[PET-MAD-S 1.6 (machine-learned potential)] Ti [P6/mmm, no. 191], -1.2% uniaxial strain along [1-100] (remark: without LO-TO splitting): highest Γ-point phonon frequency = 217 cm^-1
[WC] NaLi2BiI6 [R3, no. 146] (remark: without LO-TO splitting): highest Γ-point phonon frequency = 254 cm^-1